polar Pca2₁ ZrO₂ containing Sc on 6.25% of cation sites together with compensating O-site vacancies on 1.56% of O sites ((001) film at +3% biaxial strain, one quasi-random Zr30Sc2O63 cell, single domain, axis 1 the long one and 3 along the polarization as counted from fluorite) was studied in r2SCAN+rVV10 (remark: not checked against measurements), where its piezoelectric modulus d33,f of a laterally clamped film along the surface normal equals -7.26 pm/V.

Within r2SCAN, w-GaN:Lu with Lu at 8.33% of cation sites ((0001) film at +3% biaxial strain, one quasi-random Ga44Lu4N48 cell, single domain) (remark: the same calculation in r2SCAN+rVV10 missed its lab check) is found to have a piezoelectric modulus d33,f of a laterally clamped film along the surface normal of 5.16 pm/V.

wurtzite Al0.75Sc0.25N with O on 6.25% of the anion sites and compensating vacancies on 2.08% of the cation sites ((0001) film at +3% biaxial strain, one quasi-random Al35Sc12N45O3 cell, single domain) was studied in r2SCAN+rVV10 (remark: this method missed its lab check), where its piezoelectric modulus d33,f of a laterally clamped film along the surface normal equals 16.52 pm/V.

Within r2SCAN, polar orthorhombic (Pca21) Hf0.5Zr0.5O2 ((001) film at +3% biaxial strain, one quasi-random Hf16Zr16O64 cell, single domain, axis 1 the long one and 3 along the polarization as counted from fluorite) (remark: not checked against measurements) is found to have a piezoelectric modulus d33,f of a laterally clamped film along the surface normal of -8.03 pm/V.

w-Al₀.₆₇Sc₀.₃₃N:Y with Y at 16.7% of cation sites ((0001) film at 0% biaxial strain, one quasi-random Al24Sc16Y8N48 cell, single domain) was studied in PBEsol (remark: the same calculation in r2SCAN+rVV10 missed its lab check), where its piezoelectric modulus d33,f of a laterally clamped film along the surface normal equals 21.83 pm/V.

w-AlN:In with In at 16.7% of cation sites ((0001) film at +1% biaxial strain, one quasi-random Al40In8N48 cell, single domain) was studied in r2SCAN (remark: the same calculation in r2SCAN+rVV10 missed its lab check), where its piezoelectric modulus d33,f of a laterally clamped film along the surface normal equals 4.47 pm/V.

polar Pca2₁ Hf₀.₅Zr₀.₅O₂ containing Ga on 12.5% of cation sites together with compensating O-site vacancies on 3.12% of O sites ((001) film at -2% biaxial strain, one quasi-random Hf14Zr14Ga4O62 cell, single domain, axis 1 the long one and 3 along the polarization as counted from fluorite) was studied in r2SCAN (remark: not checked against measurements), where its piezoelectric modulus d33,f of a laterally clamped film along the surface normal equals -2.27 pm/V.

w-ZnO:Cd with Cd at 25% of cation sites ((0001) film at +3% biaxial strain, one quasi-random Zn36Cd12O48 cell, single domain) was studied in r2SCAN+rVV10 (remark: this method missed its lab check), where its piezoelectric modulus d33,f of a laterally clamped film along the surface normal equals 15.86 pm/V.

polar orthorhombic (Pca21) Hf0.5Zr0.5O2 with Y on 6.25% of the cation sites and Ta on 6.25% of the cation sites ((001) film at +2% biaxial strain, one quasi-random Hf14Zr14Y2Ta2O64 cell, single domain, axis 1 the long one and 3 along the polarization as counted from fluorite) was studied in LDA (remark: not checked against measurements), where its piezoelectric modulus d33,f of a laterally clamped film along the surface normal equals -6.52 pm/V.

Within PBEsol, polar Pca2₁ ZrO₂ containing Gd on 6.25% of cation sites together with compensating O-site vacancies on 1.56% of O sites ((001) film at -1% biaxial strain, one quasi-random Zr30Gd2O63 cell, single domain, axis 1 the long one and 3 along the polarization as counted from fluorite) (remark: not checked against measurements; functionals disagree widely) is found to have a piezoelectric modulus d33,f of a laterally clamped film along the surface normal of -2.06 pm/V.

Within LDA, w-BeO:Zn with Zn at 41.7% of cation sites (stress-free, one quasi-random Be28Zn20O48 cell, single domain) (remark: not checked against measurements) is found to have a d33,f of a substrate-clamped film along the c axis of 2.58 pm/V.

wurtzite AlN with Ca on 16.7% of the cation sites and Hf on 16.7% of the cation sites ((0001) film at +1% biaxial strain, one quasi-random Al32Ca8Hf8N48 cell, single domain) was studied in LDA (remark: the same calculation in r2SCAN+rVV10 missed its lab check), where its piezoelectric modulus d33,f of a laterally clamped film along the surface normal equals 11.80 pm/V.

Zn/Si co-substituted wurtzite AlN with cation-site fractions of 16.7% Zn and 16.7% Si ((0001) film at -1% biaxial strain, one quasi-random Al32Zn8Si8N48 cell, single domain) was studied in r2SCAN+rVV10 (remark: this method missed its lab check), where its piezoelectric modulus d33,f of a laterally clamped film along the surface normal equals 2.49 pm/V.

polar orthorhombic (Pca21) Hf0.5Zr0.5O2 with Mg on 3.12% of the cation sites and compensating vacancies on 1.56% of the O sites ((001) film at 0% biaxial strain, one quasi-random Zr16Hf15MgO63 cell, single domain, axis 1 the long one and 3 along the polarization as counted from fluorite) was studied in r2SCAN+rVV10 (remark: not checked against measurements), where its piezoelectric modulus d33,f of a laterally clamped film along the surface normal equals -3.43 pm/V.

polar orthorhombic (Pca21) HfO₂ with Ce on 6.25% of the cation sites ((111) film at +3% biaxial strain, one quasi-random Hf30Ce2O64 cell, single domain, axis 1 the long one and 3 along the polarization as counted from fluorite) was studied in LDA (remark: not checked against measurements; functionals disagree widely), where its piezoelectric modulus d33,f of a laterally clamped film along the surface normal equals 0.14 pm/V.

wurtzite Al0.75Sc0.25N with Y on 16.7% of the cation sites ((0001) film at -3% biaxial strain, one quasi-random Al28Sc12Y8N48 cell, single domain) was studied in r2SCAN (remark: the same calculation in r2SCAN+rVV10 missed its lab check), where its piezoelectric modulus d33,f of a laterally clamped film along the surface normal equals 6.63 pm/V.